Q: What does harmonic transition-state theory on r2SCAN+rVV10//rev-vdW-DF2 give for the reaction Mo((CH3)3CN)2Cl2* → Mo(CH3C(CH2)(CH3)N)((CH3)3CN)Cl2* + H* on Mo(110) precovered with 9.1 CO per nm² (periodic surface cell of 1.75 square nanometres) (remark: the same calculation in rev-vdW-DF2 missed its lab check on clean surfaces' barriers; the surface itself rearranges; the layer rearranges into a higher form than its reference, and a lower one may exist; it may split as it lands; a ligand has nearly left the adsorbed molecule; may be too fast, as any rise to the separated fragments isn't counted)?
A: The decadic logarithm of the forward rate coefficient in s⁻¹ at 200 °C is 4.9, the decadic logarithm of the forward rate coefficient in s⁻¹ at 300 °C is 6.3 and the decadic logarithm of the forward rate coefficient in s⁻¹ at 400 °C is 7.4.

Q: What does harmonic transition-state theory on rev-vdW-DF2 give for breakdown of CHCHCCHCH already adsorbed on iridium (100) into CHCHCCH* and CH* (remark: this method missed its lab check on barriers)?
A: The decadic logarithm of the forward rate coefficient in s⁻¹ at 200 °C is -1.3, the decadic logarithm of the forward rate coefficient in s⁻¹ at 300 °C is 1.2, the decadic logarithm of the forward rate coefficient in s⁻¹ at 400 °C is 3.0 and the log10 of the site-normalized backward rate constant in s⁻¹ at unit coverages, 300 °C is -1.0.